Within r2SCAN, yttrium magnesium iridium silicide (Y₄MgIrSi₂) in I4/mcm is found to have a volume of 23 Å³/atom.
gold indium gallium oxide (AuInGa₂O₆) in I4/mcm was studied in r2SCAN, where its net magnetization equals 0.0 μB per atom.
Within r2SCAN, erbium hafnium zinc silicide (ErHfZnSi₂) in Pmm2 is found to have a theoretical density of 8.63 g cm⁻³, an E_compound − E_competing phases of 58 meV/atom and a density of states at the Fermi level of 0.34 per eV per atom.
CO2 in I-42d (compare: structure) was studied in RPBE, where its Eg (RPBE) equals 7.73 eV.
lithium mercury indium sulfide (LiHg₂InS₄) in I4̄ was studied in r²SCAN+rVV10, where its shear modulus of elasticity equals 16 GPa and its modulus of elasticity equals 42 GPa.
Within r2SCAN, the Mo-Cr-Rh-Pt compound MoCrRh₅Pt in Amm2 is found to have a volume of 14 Å³/atom.
Within r²SCAN+rVV10, manganese ruthenium gallium antimonide (Mn₃RuGaSb₅) in Cmmm is found to have a computed energy gap of 0.0 eV.
Within r2SCAN, tantalum iron silicide (Ta₃Fe₂Si) in C2/m (remark: the magnetic order is undecided) is found to have a maximum local magnetic moment of 2.45 μ_B, a net magnetization of 0.00 T, a magnitude of the spin polarization at the Fermi level of 0.00 % and a ferromagnetic stabilization energy relative to the lowest competing magnetic order of -17 meV per magnetic atom.
Within r²SCAN+rVV10, rubidium gold bromide (RbAuBr₃) in C2/m is found to have a ΔHf of -1.0 eV atom⁻¹.
nickel ruthenium tantalum oxide (NiRuTaO₆) in Pmmm was studied in r²SCAN+U, where its ΔHf equals -2.0 eV atom⁻¹.
CsRuClO₆ in C2 was studied in r2SCAN, where its theoretical density equals 3.47 g cm⁻³, its E_compound − E_competing phases equals 53 meV/atom and its cohesive energy Ec equals 3.67 eV atom⁻¹.
indium tin oxide (In₄Sn₃O₁₂) in R3 was studied in DD-r²SCANH with spin-orbit coupling, where its energy by which the lowest direct gap exceeds the band gap with the DD-r2SCANH functional equals 0.08 eV.
NaCu3Mg2Ru2O12 in Pn-3 was studied in r²SCANh, where its net magnetization equals 0.0 μB per atom.
Within r2SCAN, Zr3TaOs3Si2 in P-62m is found to have a bulk modulus B0 of 211 GPa.
Within r²SCAN+rVV10, NbAsS₅ in P1̄ is found to have a theoretical density of 3.41 g cm⁻³, an E_compound − E_competing phases of 61 meV/atom and a cohesive energy Ec of 4.16 eV atom⁻¹.
Within r²SCAN+rVV10, lanthanum hafnium arsenide (LaHf₃As₄) in P6₃/mmc is found to have a volume of 22 Å³/atom.
MnAu6Zn in P4/mbm was studied in r2SCAN, where its maximum local magnetic moment equals 4.35 μ_B, its net magnetization equals 0.00 T, its magnitude of the spin polarization at the Fermi level equals 0.00 % and its ferromagnetic stabilization energy relative to the lowest competing magnetic order equals -69 meV per magnetic atom.
magnesium palladium vanadium oxide (MgPdV₂O₆) in C2/m was studied in r²SCAN+U, where its theoretical density equals 4.61 g cm⁻³, its E_compound − E_competing phases equals 53 meV/atom and its density of states at the Fermi level equals 0.13 per eV per atom.
ScFeRu2 in Fm-3m was studied in r2SCAN, where its maximum local magnetic moment equals 3.33 μ_B, its net magnetization equals 0.00 T, its magnitude of the spin polarization at the Fermi level equals 0.00 % and its ferromagnetic stabilization energy relative to the lowest competing magnetic order equals -26 meV per magnetic atom.
Within HSE06, NaAl(CO3)2 in R-3 is found to have a computed energy gap of 6.8 eV.
the Sc-Co-Ga compound ScCoGa in P6̄2m was studied in r2SCAN, where its volume equals 16 Å³/atom.
Within r²SCAN+U, Ti₂GeO₃ in C2 is found to have a ΔHf of -2.5 eV atom⁻¹.
Within PBEsol, the La-Co-Sn compound La₁₂Co₆Sn in Im3̄ is found to have a theoretical density of 7.29 g cm⁻³, an E_compound − E_competing phases of 8 meV/atom and a density of states at the Fermi level of 0.73 per eV per atom.
cubic BaCl2 in Fm-3m was studied in r2SCAN, where its electronic dielectric permittivity εel (r2SCAN meta-GGA) equals 2.80.
CsRb2In6 in I4/mmm was studied in r2SCAN, where its bulk modulus B0 equals 15 GPa.
Within a learned potential, harmonic, on a structure that the potential relaxed and DFT didn't, niobium chromium carbide (NbCr₄C₃) in R3̄m is found to have a lowest zone-center optical phonon frequency (MLIP, imaginary shown as negative) of 71 cm-1, a ML-potential frequency of the top Gamma-point phonon excluding the LO shift of 671 cm-1, a lowest phonon frequency at cell-doubling wavevectors from a machine-learning potential (negative if imaginary) of 44 cm-1, a frequency of the most unstable phonon mode with a machine-learned interatomic potential (negative, or 0 if all modes are stable) of 0 cm-1, a phonon ω_max (MLIP) of 713 cm-1 and a first moment of the normalised phonon DOS from a machine-learned potential of 386 cm-1.
Within r2SCAN, the Sc-Ti-Mn compound ScTi₃Mn₄ in Im3̄m (NM calculation) is found to have a ΔHf of 0.2 eV atom⁻¹.
Within r2SCAN, technetium aluminum carbide (TcAlC₂) in P6₃/mmc is found to have a bulk modulus B0 of 299 GPa.
aluminum tungsten oxide (Al₆WO₁₂) in R32 was studied in HSE06, where its computed Eg (direct) equals 4.44 eV, its theoretical density equals 5.31 g cm⁻³ and its E_compound − E_competing phases equals 48 meV/atom.
The (101) surface of Li2Mn2GaTe5 in C2 was studied in r2SCAN, where its γ_surf equals 0.3 J/m².
Within r2SCAN, AuGaZrO4 in P-1 is found to have a volume of 13 Å³/atom.
ruthenium tungsten oxide (Ru₂WO₆) in I4₁/amd was studied in r2SCAN, where its maximum local magnetic moment equals 0.57 μ_B, its net magnetization equals 0.00 T and its ferromagnetic stabilization energy relative to the lowest competing magnetic order equals -27 meV per magnetic atom.